DFT results

La2NiZnO6(11-20) surface (R-3, no. 148), film 11.0 angstroms in thickness
functional: r²SCAN
average nearest-neighbor distance: 1.980 Å
extent of the slab's atomic coordinates along the surface normal: 10.25 Å
minimum interatomic distance: 1.791 Å

aluminum sulfide (R-3, no. 148)
functional: HSE
computed largest gap near E_F: 3.230 eV
computed HOMO-LUMO energy gap ΔE_HL: 3.230 eV
measured: Al2S3 (α, P61): band gap = 4.1 eV (300 K)

Sn6Si3Ge (Imm2, no. 44)
functional: r²SCAN
longitudinal wave speed c_L in a polycrystal: 4.502 km s⁻¹
shear sound speed (polycrystalline): 2.618 km s⁻¹
elastic Debye temperature θ_D: 281.6 K

Li8TeSe3O16 (P2, no. 3)
functional: evGW0@PBEsol
computed E_g: 4.87 eV

SrMg2Rh2 (P4/mbm, no. 127), neutral Sr-on-Mg antisite (SrMg), periodic cell with 30 atoms
functional: rev-vdW-DF2
N(E) within ~0.4 eV of E_F: 0.458 states/eV per atom

Zr3TiSeTe7 (P3m1, no. 156), neutral Ti-on-Te antisite (TiTe) (site 2 of 7), periodic cell with 36 atoms
functional: r²SCAN+D3(BJ)
N(E) within ~0.4 eV of E_F: 0.566 states/eV per atom

BaZn2Si2 (I4/mmm, no. 139)
functional: GGA-PBEsol
N(E) within ~0.2 eV of E_F: 0.189 states/eV per atom

CdSnZnO3(010) surface (P21/m, no. 11), film 4.4 angstroms in thickness
functional: HISS
computed E_g: 3.06 eV

A15 tungsten
functional: r²SCAN
N(E) within ~0.4 eV of E_F: 0.384 states/eV per atom

AgP3O8(110) surface (C2/m, no. 12), film 4.1 angstroms in thickness
functional: mBEEF
computed E_g: 3.68 eV

Cu3AsS4 (P-43m, no. 215), Sn incorporated on the As sublattice (SnAs), 1/4 substitution
functional: r²SCAN
cell parameter a: 5.278 Å
mean dopant–neighbour distance over the 4 closest atoms: 2.435 Å
ΔV_atom/V_atom: 1.252 %

Y2Sc2In2O (I4/mmm, no. 139)
functional: MACE-MPA-0 (machine-learned potential)
bulk modulus: 64 GPa

Nb4MoSi3 (C2/c, no. 15), W incorporated on the Mo sublattice (WMo), 1/4 substitution
functional: r²SCAN
energy of substitution: 0.25 eV

Ti4BiN2S (P-6m2, no. 187), neutral Ti-on-Bi antisite (TiBi), 32 atoms per supercell, pure elements as reference
functional: HSE
remark: doubtful: it includes the strain energy of another functional's geometry
E_f: 0.10 eV

SrLaFeSnO6 (Pc, no. 7), Mn incorporated on the Fe sublattice (MnFe), 1/4 substitution
functional: HSE
remark: not the ground state
computed HOMO-LUMO energy gap ΔE_HL: 2.421 eV
net spin magnetic moment per cell: 19 μB
largest atomic spin magnetic moment: 4.172 μB

A15 W3Si
functional: WC
N(E) within ~0.4 eV of E_F: 0.439 states/eV per atom

Ba3AlN3 (P63/m), neutral Al vacancy, 42-atom cell
functional: r²SCAN+D4
net spin magnetic moment per cell: 3 μB
largest atomic spin magnetic moment: 0.804 μB

GaAlN2 (P4/nmm), neutral H interstitial, 32-atom cell
functional: PBEsol+D3(BJ)
computed largest gap near E_F: 1.729 eV
computed HOMO-LUMO energy gap ΔE_HL: 0.000 eV

CuBiHfS4 (Imma), Ta substituting for Hf, 1 in 4
functional: GAM
remark: doubtful
net spin magnetic moment per cell: 0.123 μB
largest atomic spin magnetic moment: 0.094 μB

Rh5Sn (Cmmm, no. 65)
functional: SevenNet-l3i5 (machine-learned potential)
remark: without LO-TO splitting
top zone-centre optical mode: 187 cm-1

Ga3Al4P6As (Cm), Si substituting for Ga (site 1 of 3), 1 in 9
functional: GGA-PBEsol
energy of substitution: 1.27 eV

TaMo4S10 (Cm, no. 8), neutral vacancy on the S sublattice (VS) (site 5 of 10), periodic cell with 30 atoms
functional: HSE06+D3(BJ)
N(E) within ~0.4 eV of E_F: 0.177 states/eV per atom

CdI2-type calcium iodide, two-dimensional crystal, 1L
functional: evGW0@r²SCAN
computed minimum direct band gap: 8.494 eV

CaAg2Ge2 (I4/mmm, no. 139)
functional: r²SCAN
computed E_g: 0.00 eV